With r2SCAN meta-GGA, we obtain for AgNi2Au2Sn (Imm2) a density of electronic states g(E) within roughly 0.4 eV on either side of the Fermi level of 0.721 states/eV per atom and a maximum zone-centre phonon frequency ω_max of the modelled cell of 277.6 cm^-1.
With r2SCAN meta-GGA, we obtain for Co₁₀SiGe (C2/m) a density of electronic states g(E) within roughly 0.4 eV on either side of the Fermi level of 0.721 states/eV per atom, a spin polarization around the Fermi energy of -53.39 %, a maximum zone-centre phonon frequency ω_max of the modelled cell of 318.5 cm^-1, a largest local spin magnetic moment μ_spin of 1.780 μB and an energy of mixing ΔE_mix (reference states: Co₅Ge and Co₅Si, both in space group Cmmm) of 2.754 meV atom⁻¹.
With r2SCAN meta-GGA, we obtain for Hg₄O₂TeS (Cm) a density of electronic states g(E) within roughly 0.4 eV on either side of the Fermi level of 0.144 states/eV per atom and a maximum zone-centre phonon frequency ω_max of the modelled cell of 472.4 cm^-1.
With AM05, we obtain for Pd2B (Pnnm) a density of electronic states g(E) within roughly 0.4 eV on either side of the Fermi level of 0.271 states/eV per atom.
With r2SCAN meta-GGA, we obtain for BaIn₂ (Imma) (remark: doubtful: the average over energy may be far from the value at the Fermi level itself, and can even change the other way) a density of electronic states g(E) within roughly 0.4 eV on either side of the Fermi level of 0.255 states/eV per atom.
Calculations on HfNb₂Ti₃N₆ (P312) (same cell size and shape as HfNb₂Mo₃N₆) with r2SCAN-L yield a density of electronic states g(E) within roughly 0.4 eV on either side of the Fermi level of 0.531 states/eV per atom.
Calculations on Ag₂Cu₂BiSb (P-4m2) with PBEsol+D3(BJ) yield a density of electronic states g(E) within roughly 0.4 eV on either side of the Fermi level of 0.367 states/eV per atom.
With DFT (PBEsol), we obtain for CuTi₂Sb₃ (P-4m2) a density of electronic states g(E) within roughly 0.4 eV on either side of the Fermi level of 0.732 states/eV per atom.